When VCo (space group Pm-3m) is calculated with r2SCAN meta-GGA, the ε′(633 nm) is 19 and the imaginary part of the dielectric function at 633 nm is 31.